{"formula": "AsSbY2", "sg": "P4/mmm", "xc": "PBEsol", "shear modulus (Hill average) [GPa]": 45.51, "Young's modulus (Hill average) [GPa]": 113.0, "highest zone-centre vibration of the computed cell [cm⁻¹]": 207.6, "energy of mixing from YSb and YAs in the Fm-3m structure [meV/atom]": 55.61, "Poisson's ratio (Hill average)": 0.242, "longitudinal speed of sound in a polycrystal [km/s]": 4.750}
{"formula": "Rb2MgI3Cl", "sg": "Immm", "xc": "PBEsol", "shear modulus (Hill average) [GPa]": 6.37, "Young's modulus (Hill average) [GPa]": 16.93, "highest zone-centre vibration of the computed cell [cm⁻¹]": 263.9, "Poisson's ratio (Hill average)": 0.330, "longitudinal speed of sound in a polycrystal [km/s]": 2.552, "transverse speed of sound in a polycrystal [km/s]": 1.285}
{"formula": "AsBi3CdGe2Mg", "sg": "P1", "xc": "PET-OMat-S (machine-learned potential)", "shear modulus (Hill average) [GPa]": 11.84, "Young's modulus (Hill average) [GPa]": 31.75, "highest zone-centre vibration of the computed cell [cm⁻¹]": 273.2, "energy of mixing from MgCdGe2As4 and MgCdGe2Bi4 in the I-4 structure [meV/atom]": 6.830, "Poisson's ratio (Hill average)": 0.341, "longitudinal speed of sound in a polycrystal [km/s]": 2.822}
{"formula": "OsRuSb4", "sg": "P2/m", "xc": "PET-MAD-S 1.6 (machine-learned potential)", "shear modulus (Hill average) [GPa]": 87.51, "Young's modulus (Hill average) [GPa]": 211.1, "Poisson's ratio (Hill average)": 0.206, "longitudinal speed of sound in a polycrystal [km/s]": 4.882, "transverse speed of sound in a polycrystal [km/s]": 2.969, "elastic Debye temperature [K]": 350.1}
{"formula": "RbInF2Cl2", "sg": "P4/mmm", "xc": "PET-MAD-S 1.6 (machine-learned potential)", "shear modulus (Hill average) [GPa]": 20.71, "Young's modulus (Hill average) [GPa]": 53.82, "elastic constant C11 [GPa]": 120.2, "elastic constant C12 [GPa]": 13.49, "elastic constant C13 [GPa]": 18.87, "elastic constant C33 [GPa]": 69.72}
{"formula": "BKLi2P2", "sg": "I4/mmm", "xc": "PET-OMat-S (machine-learned potential)", "shear modulus (Hill average) [GPa]": 10.44, "Young's modulus (Hill average) [GPa]": 27.98, "elastic constant C11 [GPa]": 51.93, "elastic constant C12 [GPa]": 9.70, "elastic constant C13 [GPa]": 20.11, "elastic constant C33 [GPa]": 62.35}
{"formula": "InPdAu6", "sg": "I4/mmm", "xc": "PET-OMat-S (machine-learned potential)", "shear modulus (Hill average) [GPa]": 16.83, "Young's modulus (Hill average) [GPa]": 48.33, "elastic constant C11 [GPa]": 140.9, "elastic constant C12 [GPa]": 125.0, "elastic constant C13 [GPa]": 116.0, "elastic constant C33 [GPa]": 136.9}
{"formula": "I6MgTh", "sg": "P-31m", "xc": "SevenNet-l3i5+D3(BJ) (machine-learned potential)", "shear modulus (Hill average) [GPa]": 5.47, "Young's modulus (Hill average) [GPa]": 13.96, "elastic constant C11 [GPa]": 18.34, "elastic constant C12 [GPa]": 4.91, "elastic constant C13 [GPa]": 2.92, "elastic constant C33 [GPa]": 39.90}
{"formula": "Ga2STe2", "sg": "Cc", "xc": "PET-OMat-S (machine-learned potential)", "shear modulus (Hill average) [GPa]": 13.56, "Young's modulus (Hill average) [GPa]": 32.74, "highest zone-centre vibration of the computed cell [cm⁻¹]": 319.7, "energy of mixing from Ga2S3 and Ga2Te3 in the I41md structure [meV/atom]": -10.17, "Poisson's ratio (Hill average)": 0.207, "longitudinal speed of sound in a polycrystal [km/s]": 2.851}
{"formula": "Pb4S3Se", "sg": "C2/m", "xc": "PET-OMat-S (machine-learned potential)", "shear modulus (Hill average) [GPa]": 25.24, "Young's modulus (Hill average) [GPa]": 64.67, "Poisson's ratio (Hill average)": 0.281, "longitudinal speed of sound in a polycrystal [km/s]": 3.325, "transverse speed of sound in a polycrystal [km/s]": 1.835, "elastic Debye temperature [K]": 200.9}
{"formula": "Ag8Al", "sg": "I4/mmm", "xc": "EAM (force field)", "shear modulus (Hill average) [GPa]": 29.80, "Young's modulus (Hill average) [GPa]": 81.32, "elastic constant C11 [GPa]": 151.3, "elastic constant C12 [GPa]": 60.06, "elastic constant C13 [GPa]": 88.76, "elastic constant C33 [GPa]": 121.5}
{"formula": "Ba2In3Ge", "sg": "R-3m", "xc": "PET-MAD-S 1.6 (machine-learned potential)", "shear modulus (Hill average) [GPa]": 21.14, "Young's modulus (Hill average) [GPa]": 53.15, "elastic constant C11 [GPa]": 66.15, "elastic constant C12 [GPa]": 24.83, "elastic constant C13 [GPa]": 22.38, "elastic constant C33 [GPa]": 57.87}